triclinic UH₄C₈O₆ in P-1, no. 2 / HSE06 / computed lowest direct bandgap: 3.30 eV / computed band gap with SOC: 3.14 eV / computed spin-orbit-corrected direct band-gap energy: 3.22 eV
rhombohedral Na₂FeTeO₆ in R3, no. 146 / r2SCAN+U / net magnetic moment μ: 0.4 Bohr magnetons per atom
K4AmNb5O15 in C2/m / r2SCAN / local magnetic moment on Am: 6.25 μB
Ag2ZrSn in P4/mmm / r2SCAN / bulk modulus B0: 101 GPa
tunisite (NaCa₂Al₄(CO₃)₄(OH)₈Cl) / r2SCAN+rVV10 shifted to the HSE06 gap / n(E ⊥ c) at 589 nm: 1.58 / refractive index for 589 nm light polarised parallel to the c-axis: 1.62 [lab value: refractive index 1.573 (tunisite, at 589 nm, in the basal plane), refractive index 1.599 (tunisite, at 589 nm, along c)]
monoclinic In₃Sn₂Bi in P2₁/m, no. 11 / r2SCAN / average net Bader charge per In atom: 0.14 e / average net Bader charge per Sn atom: -0.08 e / average net Bader charge per Bi atom: -0.26 e
rhombohedral CmH₂I in R-3m, no. 166 / r2SCAN+rVV10 shifted to the HSE06 gap / computed offset of the absorption onset above the band gap: 0.55 eV / lowest photon energy with direct absorption coefficient α_dir ≥ 10 μm⁻¹: 3.52 eV / direct optical absorption coefficient α at λ = 589 nm: 0.00 per μm / photovoltaic efficiency limit of a 0.5 μm film from direct optical transitions: 3.2 %
Mg7Zr in I4/mmm / r2SCAN / net magnetic moment μ: 0.0 Bohr magnetons per atom
Ba6BiSb2I3 in C2/m / r2SCAN+rVV10 / computed band gap Eg: 1.1 eV
NH4WCl6 in C2/c / r2SCAN+U+rVV10 / electric field gradient Vzz at N: 0.26 ×10²¹ V/m² / nitrogen electric field gradient (EFG) asymmetry parameter: 0.99 / N quadrupolar coupling constant CQ (absolute value): 0.127 MHz / position of the highest-frequency peak in the nitrogen NQR spectrum: 0.127 MHz / electric field gradient Vzz at W: 27.1 ×10²¹ V/m² / tungsten electric field gradient (EFG) asymmetry parameter: 0.54
monoclinic LiPb₂CeS₄ in P2/m, no. 10 / r2SCAN / V/N: 25 Å^3/atom
monoclinic Cd₂Ti₃O₈ in C2/m, no. 12 / r2SCAN / computed band gap Eg: 3.0 eV